Simulation summary

Crystal	System	Functional	Remark	Integrated IR absorption intensity per cell, polarised along the surface normal [km/mol]
dimerized Si(100) slab (2×1 reconstruction, one terminal H per dimer atom)	band of the antisymmetric C-H stretch of CH3 bonded to C (2 modes per cell) at the reacting site after the step Si-H* + Si(nPr)Cl3 → Si-Si(nPr)Cl2* + HCl, cell covering 1.2 square nanometres	PBEsol	not checked against measurements; the product may have lower forms	14
amorphous SiO2 with a surface OH density of 4.1 nm⁻²	band of the bend of OH bonded to Si (mixed with the Si-O stretch of OH bonded to Si; motion of the slab's own bonds; the lower in wavenumber of 2 such; one mode per cell) at the reacting site before the step O-H* + SiMe3Cl → O-SiMe2Cl* + CH4, cell covering 1.5 square nanometres	r2SCAN+rVV10	not checked against measurements; one small patch, and a learned potential made the glass; less sure, as it couples to atoms that were held	20